Simulation summary

| Compound | Space group | Case | Theory | Remark | Electron effective mass [m_e] | experiment |
|---|---|---|---|---|---|---|
| sulvanite-type copper tantalum sulfide | - | - | DFT-PBEsol | - | 1.23 | - |
| Li5HF4 | R-3m | - | mBJ | - | 0.89 | - |
| skippenite (Bi2Se2Te) | R-3m | +4.5% biaxial strain in the (11-20) plane | vdW-DF-cx | - | 0.15 | - |
| PbZnS2 | P3m1 | at 2 GPa | DFT-r2SCAN | - | 0.43 | - |
| SrBa2Te3 | P-3m1 | - | optB88-vdW | - | 0.35 | - |
| Ag2HfSO6 | Fm-3m | at p = 2.5 GPa | DFT-PBEsol | - | 0.32 | - |
| C3H6N8 | P-1 | at p = 4 GPa | r2SCAN+D3(BJ) | doubtful | 4.40 | - |
| magnesium orthotitanate | I-42d | - | DFT-r2SCAN | - | 3.49 | - |
| ScBiO3 | Cc | +1.5% uniaxial strain along [001] | DFT-r2SCAN | - | 0.53 | - |
| LiCdCl3 | C2/m | - | r2SCAN+D3(BJ) | - | 0.50 | - |
| HfSiC2 | R3m | - | DFT-r2SCAN | doubtful | 0.75 | - |
| calcium titanate | P4/mbm | - | DFT-r2SCAN | - | 0.62 | - |
| SiSn | P3m1 | (0001) in-plane biaxial strain of -2.25% | DFT-PBEsol | doubtful: the gap is so narrow that the bands may be inverted | 0.29 | - |
| Cs2PdF6 | Fm-3m | on the lattice of Fr2PdF6 | DFT-PBEsol | - | 3.44 | - |
| InSc4N5 | I4/m | (001) in-plane biaxial strain of +1.5% | DFT-r2SCAN | doubtful | 0.55 | - |
| SrBi2S4 | Cmcm | - | r2SCAN+D3(BJ) | - | 0.25 | - |
| ZrSnPtS6 | P3m1 | +0.5% biaxial strain in the (0001) plane | HSE06+D3 | - | 0.61 | - |
| Y2SeO6 | I-42m | -2% biaxial strain in the (110) plane | DFT (LDA) | - | 0.69 | - |
| HMnOI | Pmc21 | -3% biaxial strain in the (010) plane, other dimensions held | DFT-r2SCAN | - | 0.36 | - |
| C4H8N2O3 | P21 | - | vdW-DF3-opt1 | - | 2.59 | - |
| Cu2SiSe3 | P2_1/c | (001) in-plane biaxial strain of +1.5% | DFT-r2SCAN | doubtful: the k-points may have missed a band edge, or a crossing of bands | 0.17 | - |
| LuAgS2 | I4_1md | - | DFT-r2SCAN | - | 0.28 | - |
| SrNiSeO6 | P312 | - | MS1 | - | 2.13 | - |
| 1T-hafnium diselenide | P-3m1 | under uniaxial strain of +4.5% in the [1-100] direction | rev-vdW-DF2 | - | 0.41 | - |
| K2PuCl6 | C2/m | - | DFT-PBEsol | doubtful | 3.85 | - |
| AuGaSe2 | Ibam | - | r2SCAN+D3(BJ) | - | 0.16 | - |
| C4H5F2NO2 | P2_1/c | at p = 4.5 GPa | rVV10 | - | 2.86 | - |
| NaLiSc2S4 | P3m1 | (0001) in-plane biaxial strain of -4.5% | MN15-L | - | 0.76 | - |
| gamma-gallium selenide | R3m | uniaxial ε_[11-20] = +1.5%, ε_⊥ = 0 | r2SCAN+D3(BJ) | - | 0.14 | unstrained GaSe (hexagonal, P63/mmc): electron mass 1.6 m_e (along c) |
| C6H8N10O10 | P-1 | - | rVV10 | doubtful: the cell isn't fully relaxed | 4.08 | - |
| decane | P-1 | at p = 2 GPa | HSE06+D3 | - | 0.77 | - |
| Cu2BiAlSe4 | I-42m | on the lattice of Cu2TlAlSe4 | DFT-PBEsol | doubtful: the gap is so narrow that the bands may be inverted | 0.71 | - |